Simulation summary

Crystal & Symmetry & System & Functional & Average displacement of first-nearest-neighbor atoms away from the defect site [Å] & Maximum atomic displacement in the host lattice [Å] \\
\hline
HfZrN2 & P-3m1 & neutral N vacancy (next to 6 Hf), 32-atom cell & DFT (PBEsol) & 0.035 & 0.069 \\